We ran PBEsol on HSE06 geometries on an O vacancy with added NH (charge +6; 0.7 Å into the amorphous In3GaZn2O8 from the interface; nearest its centre are H at 1.2 Å, N at 1.2 Å and O at 1.3 Å) in a stack of amorphous In3GaZn2O8 capped with amorphous HfO2 (remark: atoms' shifts narrowly missed their lab check; one small model of the interface; includes a wider rearrangement of the stack; atoms move off their sites; the passivant doesn't stay bonded at the defect; a lower structure may be missing) and found that its initial-state O 1s binding-energy shift caused by the defect (one atom 2.9 Å from the defect's centre) is 1.48 eV, its initial-state Zn 2p binding-energy shift caused by the defect (one atom 3.0 Å from the defect's centre) is 1.30 eV, its initial-state O 1s binding-energy shift caused by the defect (one atom 3.0 Å from the defect's centre) is 1.45 eV, its initial-state In 3d binding-energy shift caused by the defect (one atom 3.2 Å from the defect's centre) is 1.39 eV, its initial-state O 1s binding-energy shift caused by the defect (one atom 3.2 Å from the defect's centre) is 1.12 eV and its initial-state Hf 4f binding-energy shift caused by the defect (one atom 3.3 Å from the defect's centre) is 0.91 eV.
We ran PBEsol on HSE06 geometries on an O vacancy with added S (charge +6; 0.9 Å into the amorphous Al2O3 from the interface; nearest its centre are S at 0.0 Å, O at 1.5 Å and O at 1.5 Å) in a stack of amorphous InGaZn4O7 capped with amorphous Al2O3 (remark: atoms' shifts narrowly missed their lab check; one small model of the interface; includes a wider rearrangement of the stack; an unsure alignment; atoms move off their sites; the passivant doesn't stay bonded at the defect) and found that its initial-state O 1s binding-energy shift caused by the defect (one atom 1.5 Å from the defect's centre, the lower in value of 2 sorts there) is 1.72 eV, its initial-state O 1s binding-energy shift caused by the defect (one atom 1.5 Å from the defect's centre, the higher in value of 2 sorts there) is 3.77 eV, its initial-state O 1s binding-energy shift caused by the defect (one atom 1.6 Å from the defect's centre) is 3.02 eV, its initial-state Zn 2p binding-energy shift caused by the defect (one atom 2.8 Å from the defect's centre) is 1.69 eV, its initial-state Al 2p binding-energy shift caused by the defect (one atom 2.9 Å from the defect's centre) is 1.72 eV and its initial-state O 1s binding-energy shift caused by the defect (one atom 3.0 Å from the defect's centre, the 3rd highest in value of 3 sorts there) is 0.74 eV.
We ran PBEsol on HSE06 geometries on a Ge dangling bond (backed by three Ge) (charge 0; spin moment 1 μB; 1.0 Å into the Ge from the interface; nearest its centre are Ge at 0.0 Å, Ge at 2.4 Å and Ge at 2.4 Å) in a stack of GeO2 on Ge(111) (remark: atoms' shifts narrowly missed their lab check; one small model of the interface) and found that its initial-state O 1s binding-energy shift caused by the defect (mean over 2 atoms 4.0 Å from the defect's centre) is 0.00 eV and its initial-state Ge 2p binding-energy shift caused by the defect (mean over 3 atoms 4.1 Å from the defect's centre) is 0.01 eV.
When an As dangling bond (backed by two Ga and one Al) (charge -1; 0.7 Å into the GaAs from the interface; nearest its centre are As at 0.0 Å, Ga at 2.4 Å and Ga at 2.4 Å) in a stack of Al2O3/GaAs(001) stack (As-terminated substrate) is calculated with PBEsol on HSE06 geometries (remark: atoms' shifts narrowly missed their lab check; one small model of the interface), the initial-state O 1s binding-energy shift caused by the defect (one atom 3.6 Å from the defect's centre) is -0.26 eV, the initial-state Al 2p binding-energy shift caused by the defect (one atom 3.7 Å from the defect's centre) is -0.16 eV, the initial-state O 1s binding-energy shift caused by the defect (one atom 3.8 Å from the defect's centre, the lower in value of 2 sorts there) is -0.36 eV, the initial-state O 1s binding-energy shift caused by the defect (one atom 3.8 Å from the defect's centre, the higher in value of 2 sorts there) is -0.27 eV, the initial-state As 3d binding-energy shift caused by the defect (one atom 4.0 Å from the defect's centre, the lower in value of 2 sorts there) is -0.26 eV and the initial-state As 3d binding-energy shift caused by the defect (one atom 4.0 Å from the defect's centre, the higher in value of 2 sorts there) is -0.16 eV.